Simulation summary

Sr2CdBr6 (R-3m, #166); HSE06+D3; average volume per atom: 32.5 Å³ per atom
K2Ag4Cr3O12 (P1, #1); r²SCAN+U; average volume per atom: 15.3 Å³ per atom
CaCu3Sn4O12 (Im-3); DFT-r2SCAN; net magnetization: 0.15 μB/atom
Cr3Sb2AsO12 (Cmmm, #65); r²SCAN+U; calculated VBM–CBM gap: 1.29 eV
K2Hg3Se4 (Pnma, #62), spin polarisation off; r²SCAN+rVV10; enthalpy of formation: -0.70 eV/atom
Li2HfP2 (P-3m1); DFT-r2SCAN; K_0: 71 GPa
Cu2Al3(01-12) slab (P-3m1, #164); DFT-r2SCAN; surface energy per unit area: 1.09 J/m²
In2SnCl6 (Fm-3m, #225); HSEsol; enthalpy of formation: -1.00 eV/atom
Ta3N4 (P2_1/m, #11); DFT-PBE; enthalpy of formation: -1.11 eV/atom
malayaite (CaSnSiO5); DFT-PBE; net magnetization: 0.00 μB/atom
CsIn3As2Te2 (I-4m2, #119); r²SCAN+rVV10; enthalpy of formation: -0.62 eV/atom
BaUAu4 (P6/mmm, #191); DFT-PBE; net magnetization: 0.00 μB/atom
GdPd6Bi (P4/mmm, #123); DFT-r2SCAN; highest magnetic moment on any atom: 7.02 Bohr magnetons; saturation magnetisation μ_0M_s: 0.00 T; Fermi-level spin polarization magnitude: 0.0 %; energy of the lowest non-ferromagnetic order relative to the ferromagnetic state: -2 meV per magnetic atom
ScBr3 (P63/mmc); r²SCAN+D4; ρ_calc: 3.29 g/cm3; energy relative to competing phases: 122 meV per atom; vs measured: ScBr3 (R-3): density 3.914 g/cm³
CsRbAu2 (Amm2, #38); DFT-PBE; net magnetization: 0.00 μB/atom
Sr2SeS (R-3m); the Bethe-Salpeter equation (on r²SCAN's bands); lowest singlet exciton binding energy from the Bethe–Salpeter equation: 0.302 eV; energy of the first bright exciton relative to the lowest singlet exciton: 9 meV; energy of the first non-dark singlet exciton relative to the lowest singlet: 9 meV; total oscillator strength f_tot of the first bright exciton: 1.29 per nm³; oscillator strength of the first bright exciton along its strongest polarization direction: 1.9 per nm³
LiInSe2 (R-3m, #166); DFT-HSE06; calculated VBM–CBM gap: 1.61 eV; vs measured: LiInSe2 (orthorhombic, Pna21): band gap 2.86 eV (direct)
Cs2SiSe3 (C2/m, #12); DFT-r2SCAN; ρ_calc: 3.88 g/cm3; energy relative to competing phases: -33 meV per atom; cohesive energy: 3.46 eV/atom
Mg3Sb2 (P-4m2, #115); DFT-r2SCAN; ρ_calc: 3.59 g/cm3; cohesive energy: 2.54 eV/atom; vs measured: Mg3Sb2 (P-3m1): density 4.088 g/cm³ (298 K)
Cu(IO3)2 (P21); r²SCAN+rVV10; average volume per atom: 14.0 Å³ per atom
post-perovskite CaSnO3; DFT-r2SCAN; enthalpy of formation: -2.47 eV/atom
Cu5O2Cl6 (P-1, #2); r²SCAN+rVV10; ρ_calc: 3.87 g/cm3; energy relative to competing phases: 68 meV per atom; cohesive energy: 3.37 eV/atom
Ni6Fe3Se4S4 (R3m, #160); DFT-PBE; ρ_calc: 6.01 g/cm3; cohesive energy: 4.22 eV/atom
HfTi2N3Br3 (Pmmn, #59); DFT-HSE06; calculated VBM–CBM gap: 1.48 eV
BeSiN2 (Cm, #8); DFT-HSE06; calculated VBM–CBM gap: 5.30 eV
Tl4TiO4 (Cm); DFT-HSE06; enthalpy of formation: -1.30 eV/atom
β-TaON; DFT-HSE06; net magnetization: 0.00 μB/atom
NaBiO2 (Pm); DFT-HSE06; calculated VBM–CBM gap: 0.64 eV
BeTe (P4/nmm, #129); DFT-r2SCAN; net magnetization: 0.00 μB/atom
Bi2Ge2PoTe4 (P3m1, #156); r²SCAN+D4; enthalpy of formation: -0.12 eV/atom
Ti2MoB6 (P6/mmm, #191); DFT-PBE; calculated VBM–CBM gap: 0.00 eV
KNaMo2F6 (I4/mmm, #139); r²SCAN+U; enthalpy of formation: -2.34 eV/atom